Simulation summary

| formula | symmetry | functional | result |
|---|---|---|---|
| Zr₂FeHg | P4/mmm, no. 123 | r2SCAN meta-GGA | net magnetic moment μ 0.11 μB per atom |
| NaLi5TePo2 | Imm2 | r2SCAN meta-GGA | direction-averaged optical dielectric constant 4.882; isotropically averaged refractive index n(λ → ∞) 2.209 |
| YZrSb | P4/nmm, no. 129 | r2SCAN meta-GGA | out-of-plane (c-axis) ρλ product 43.05 10⁻¹⁶ Ω m² |
| pyrochlore Lu₂Sn₂O₇ | - | HSE06 hybrid DFT | theoretical E_g (direct) 4.420 eV |